DFT results

Formula; Space group; Method; Result
Rb7V2F11; I4/mmm; r2SCAN; "density 3.99 g/cm³; energy above competing phases 11 meV/atom; cohesive energy 4.20 eV/atom"
Cs3Ni2Cl7; I4/mmm; PBE; "density 3.78 g/cm³; energy above competing phases 62 meV/atom; cohesive energy 3.13 eV/atom"
ZrTiCu2; P3m1; r2SCAN; "density 7.07 g/cm³; energy above competing phases 57 meV/atom; cohesive energy 4.64 eV/atom; states at Fermi level 0.79 per eV per atom"
SrCr2As2; I4/mmm; r2SCAN; "density 5.43 g/cm³; energy above competing phases -26 meV/atom; cohesive energy 3.61 eV/atom; states at Fermi level 0.51 per eV per atom"